Simulation summary

MgCu2GeTe4 (I-42m, No. 121), +4.5% biaxial strain parallel to (001), zero out-of-plane strain by DFT-PBEsol → lowest optical phonon frequency at Γ (imaginary shown as negative) 51.84 1/cm
SrMg2Lu (P4/mmm) by DFT-PBEsol → average DOS within approximately ±0.2 eV of the Fermi level 1.073 states/eV per atom, GH 14.70 GPa, isotropic Young's modulus in the Voigt–Reuss–Hill (VRH) scheme 38.02 GPa, second-order elastic constant C11 36.73 GPa, second-order elastic constant C12 29.49 GPa, second-order elastic constant C13 25.85 GPa